When Ca2GeSe3 in P-3m1 is calculated with PET-OMAD-S (machine-learned potential), the bulk modulus B is 52 GPa.